{"formula": "vacant O site in amorphous InGaZnO4 (3 K/ps quench)", "case": "site-averaged, N = 4, O-site neighbors: 1 In, 1 Ga, 1 Zn", "xc": "DFT-HSE06", "remark": "a learned potential made the glass; not checked against measurements", "lowest single-hop barrier (charge +2, the vacancy moves) [eV]": 0.62}